First-principles data

| formula | symmetry | system | method | result |
|---|---|---|---|---|
| yttrium orthoaluminate | #167 | +2.25% shear strain between [0001] and [1-100] | PET-OMat-S (machine-learned potential) | E(ε) − E(0) 1.776 meV/atom; τ$_{shear}$ 2.455 GPa |
| 3R-copper aluminum oxide | - | +2.4% biaxial strain in the (0001) plane | rigid-ion Morse (force field) | E(ε) − E(0) 12.93 meV/atom; mean biaxial stress (tension positive) 8.341 GPa |